DFT results

Within r²SCAN, WCr4 (space group No. 87) (remark: metallic, and in good metals electrons carry most of the heat) is found to have a Pugh's ratio B/G of 1.15, a longitudinal sound velocity of 5.58 km/s, a speed of sound (transverse waves) of 3.54 km/s, an average sound velocity of 3.89 km/s, a TD of 489 K and a minimum lattice thermal conductivity of 1.3 W/(m K).

Within r2SCAN+rVV10, TlCuRhBr6 (space group No. 5) is found to have a magnetic moment per atom of 0.00 μ_B/atom.

Within r2SCAN+rVV10, PdReCl6 (space group No. 12) is found to have an energy offset ΔE to the next same-spin valence band of 0.02 eV.

La4GePS2 (space group P2/m) was studied in r2SCAN+rVV10, where its lanthanum 5d occupation number per atom equals 2.0, its lanthanum 4f occupation number per atom equals 0.2, its band center ε_4f − EF of occupied La states equals -2.14 eV, its germanium 4s occupation number per atom equals 1.3, its band center ε_4s − EF of occupied Ge states equals -7.54 eV and its germanium 4p occupation number per atom equals 3.0.

CaCr2(P2O7)2 (space group No. 1) was studied in r2SCAN+U shifted to the HSE06 gap, where its direct absorption edge (α = 1 μm⁻¹) equals 4.82 eV, its calculated optical absorption onset relative to Eg equals 0.40 eV, its direct absorption edge (α = 10 μm⁻¹) equals 5.96 eV, its direct absorption coefficient at 589 nm equals 0.00 per μm and its limiting efficiency of a 0.5-micrometre-thick solar cell based on the direct absorption spectrum equals 0.0 %.

LaPd6In (space group No. 123) was studied in r²SCAN, where its avg. Bader charge (La) equals 1.46 e, its avg. Bader charge (Pd) equals -0.38 e and its avg. Bader charge (In) equals 0.84 e.

Within r²SCAN, Zr2Mn (space group No. 164) is found to have a Re(ε) at 633 nm of -2.1 and an ε2 at 633 nm of 21.

Within r²SCAN, Zr4GaN2 (space group No. 63) is found to have a zirconium 4d occupation number per atom of 2.8, a band center ε_4d − EF of occupied Zr states of -2.63 eV, a gallium 4s occupation number per atom of 1.1, a band center ε_4s − EF of occupied Ga states of -6.95 eV, a gallium 4p occupation number per atom of 2.4 and a band center ε_4p − EF of occupied Ga states of -2.35 eV.

MnRuAs6 (space group No. 12) was studied in r²SCAN, where its magnetization equals 0.22 T and its degree of spin polarisation at the Fermi energy equals -49 %.

K2PbCuCl6 (space group P21/c) was studied in r2SCAN+U+rVV10, where its avg. Bader charge (K) equals 0.87 e, its avg. Bader charge (Pb) equals 1.32 e, its avg. Bader charge (Cu) equals 1.04 e and its avg. Bader charge (Cl) equals -0.68 e.

Na2InAcI6 (space group No. 146) was studied in r2SCAN+rVV10, where its ΔE_hull equals 71 meV/atom, its cohesion energy equals 3.11 eV atom⁻¹, its theoretical density equals 4.48 g/cc and its ΔEf with SOC equals -1.344 eV atom⁻¹.

Within r²SCAN, Mg2Pd6Pt (space group No. 136) is found to have a bulk modulus B of 156 GPa.

Within r2SCAN+U, MgFe2O4 (space group Fd-3m) is found to have an elastic tensor component C11 of 238 GPa, an elastic tensor component C12 of 142 GPa and an elastic tensor component C44 of 98.9 GPa.

Sc2MnCo5B2 (space group No. 127) was studied in r²SCAN, where its rigidity modulus equals 116 GPa, its Young's modulus (Y) equals 285 GPa, its ν equals 0.23, its theoretical density equals 6.82 g/cc, its B equals 173 GPa and its universal anisotropy equals 0.05.

Na2LiNpS4 (space group No. 10) was studied in r²SCAN, where its conduction-band effective mass equals 7.80 m₀.

Within r²SCAN, Sc3Hg4Cd (space group No. 166) is found to have a volume-normalised absorption cross-section of a small spherical particle in water over 400–700 nm of 17 μm²/μm³ and a volume-normalised absorption cross-section of a small spherical particle in water over 700–1350 nm of 5.6 μm²/μm³.